First-principles data

When the reaction F* + BuSH → SBu* + HF (BuSH = butanethiol) on fluorine-functionalized amorphous HfO$_2$ at a coverage of 6.7 F/nm² (1.19 nm² cell) is calculated with r2SCAN+rVV10 (remark: one patch of a glass that a learned potential made; the slab has a lower form), the Bader charge of the reacting Hf atom at the transition state is 2.77 e, the Bader charge of the reacting F atom at the transition state is -0.74 e, the Bader charge of the reacting S atom at the transition state is -0.66 e and the Bader charge of the reacting H atom at the transition state is 0.74 e.